ordered GaP0.5Sb0.5 [P3m1, no. 156] | rSCAN | density of states within about 0.2 eV of the Fermi level: 0.026 states/eV per atom
PtAg [R-3m, no. 166], on the lattice of PtCu | DFT (r2SCAN) | density of states within about 0.2 eV of the Fermi level: 0.326 states/eV per atom | mean Fermi velocity: 9.308 10⁵ m/s | Drude plasma energy (mean over directions): 7.656 eV | Drude plasma energy (in the basal plane): 8.547 eV | Drude plasma energy (along c): 5.453 eV | resistivity times mean free path, ρλ (mean over directions): 8.448 10⁻¹⁶ Ω m²